First-principles data

Formula	System	Theory	Remark	Average electrostatic potential at the atoms of layer 5 relative to those of layer 4 (layers numbered from the bottom) [mV]	net electron transfer from layer 4 to the overlying layer 5 [×10¹² cm⁻²]
5-layer stack of BN in Ab Bc Cb Ba Ac stacking	sites lettered from the bottom, anions in capitals	r2SCAN+rVV10	not checked against measurements	93.9	-2.94
stack of 5 WS2 monolayers arranged as AbA BcB AbA BaB AbA	sites lettered from the bottom, anions in capitals	r2SCAN+rVV10	not checked against measurements	-6.9	0.07
a 5-layer stack of WSe2 in AbA CaC AbA CaC AbA stacking	sites lettered from the bottom, anions in capitals	r2SCAN+rVV10	not checked against measurements	-53.6	1.51